Computed values

## W (110), bare, reaction MoCl5 → MoCl4* + Cl* at a full inhibitor layer of iodoethane (bound by EtI → C2H4* + I* + ½ H2; 2.7 per nm²), less one molecule per cell,, simulation cell cross-section 1.48 nm²
r2SCAN+rVV10 results
remark: an unconfirmed saddle; the inhibitors move aside, over an unknown barrier; the reference layer relaxed to a lower form
Mo–Cl distance of the forming or breaking bond in the activated complex: 3.16 Å
Mo–W distance of the forming or breaking bond in the activated complex: 3.08 Å
Cl–W distance of the forming or breaking bond in the activated complex: 3.42 Å

## bare TiN(100), reaction MoO2Cl2 → MoO2Cl* + Cl* at a full inhibitor layer of pivalic acid (bound by tBuCOOH → C5H9O2* + ½ H2; 3.9 per nm²), 1.78 nm² cell
r2SCAN+rVV10 results
remark: its electronic state is in doubt; the reference layer relaxed to a lower form
Mo–Cl distance of the forming or breaking bond in the activated complex: 3.02 Å
Cl–Ti distance of the forming or breaking bond in the activated complex: 2.66 Å

## Mo (110), bare, reaction MoCl5 → MoCl4* + Cl* at a full inhibitor layer of diethyl sulfide (bound by Et2S → C2H5S* + C2H5*; 2.6 per nm²), less one molecule per cell,, simulation cell cross-section 1.54 nm²
r2SCAN+rVV10 results
remark: an unconfirmed saddle; the inhibitors move aside, over an unknown barrier; the reference layer relaxed to a lower form
smaller reactive Mo-Cl separation at the transition state: 2.46 Å
TS Mo···Cl distance, longer reacting contact: 3.13 Å
interatomic distance of the reacting Mo–Mo pair in the TS geometry: 2.66 Å

## Pt (111), bare, reaction MoO2Cl2 → MoO2Cl* + Cl* at a full inhibitor layer of aniline (bound by aniline → aniline*; 1.8 per nm²), simulation cell cross-section 1.67 nm²
r2SCAN+rVV10 results
remark: an unconfirmed saddle
Mo–Cl distance of the forming or breaking bond in the activated complex: 3.26 Å
Mo–Pt distance of the forming or breaking bond in the activated complex: 2.46 Å
Cl–Pt distance of the forming or breaking bond in the activated complex: 2.36 Å